| Compound | Space group | Case | Functional | Remark | net spin magnetic moment per cell [Bohr magnetons] | Largest on-site spin moment [Bohr magnetons] |
|---|---|---|---|---|---|---|
| Ga3In4P2As5 | R3m | neutral native P interstitial (P(i)), 42-atom cell | HSE06 hybrid DFT | doubtful: a hybrid seldom loses a moment, so this one has probably kept a false state from its start | 0.000 | 0.000 |